Simulation summary

HSE06, as a correction to r²SCAN+rVV10 run on LiAlTe2 in I-42d, (110) slab, against: water finished: ionisation energy calculated with HSE06 = 6.10 eV, EA (HSE06) = 3.16 eV
HSE06, as a correction to r²SCAN+rVV10 run on BaCaCuGaO3Se in P4/nmm, (001) slab finished: ionisation energy calculated with HSE06 = 1.93 eV, hybrid-functional (HSE06) electron affinity at the most stable facet = -0.01 eV
HSE06, as a correction to r²SCAN+rVV10 run on K2Bi2Ti3O10 in Aea2, (010) surface, against: CdTe finished: ionisation energy calculated with HSE06 = 4.52 eV, EA (HSE06) = 0.40 eV
HSE06, as a correction to r²SCAN+rVV10 run on Mg3ZnO3(OH)F in P-3m1, (0001) slab finished: ionisation energy calculated with HSE06 = 9.91 eV, hybrid-functional (HSE06) electron affinity at the most stable facet = 7.77 eV
HSE06, as a correction to r²SCAN+rVV10 run on WMoO6 in P21/m, (001) surface finished: ionisation energy calculated with HSE06 = 9.65 eV, hybrid-functional (HSE06) electron affinity at the most stable facet = 6.76 eV
HSE06, as a correction to r²SCAN+rVV10 run on TlTaF8 in Cmmm, (010) slab (remark: about 0.5 eV less on a face of like energy) finished: ionisation energy calculated with HSE06 = 12.10 eV, EA (HSE06) = 6.23 eV
HSE06, as a correction to r²SCAN run on CaMgGaTaO6 in Pc, (010) slab, against: SiC (remark: about 1.4 eV less on a face of like energy) finished: ionisation energy calculated with HSE06 = 8.82 eV, EA (HSE06) = 2.99 eV
HSE06, as a correction to r²SCAN+rVV10 run on PbF3 in R-3, (2-1-16) surface, atoms: as cut finished: ionisation energy calculated with HSE06 = 10.05 eV, EA (HSE06) = 6.18 eV
HSE06, as a correction to r²SCAN+rVV10 run on GeSi15C16 in Pm, (010) surface finished: ionisation energy calculated with HSE06 = 6.21 eV, EA (HSE06) = 3.22 eV
HSE06, as a correction to r²SCAN+rVV10 run on CsCuSnO3 in C2/c, (010) slab finished: ionisation energy calculated with HSE06 = 3.48 eV, hybrid-functional (HSE06) electron affinity at the most stable facet = 1.31 eV
HSE06, as a correction to r²SCAN run on perovskite GdGaO3, (010) slab, against: SiC (remark: about 0.8 eV less on a face of like energy) finished: ionisation energy calculated with HSE06 = 7.69 eV, EA (HSE06) = 2.03 eV
HSE06, as a correction to r²SCAN run on Ca4La2Ga5Hf2Si4BO28 in C2, (100) surface, against: SiC finished: ionisation energy calculated with HSE06 = 7.97 eV, EA (HSE06) = 2.07 eV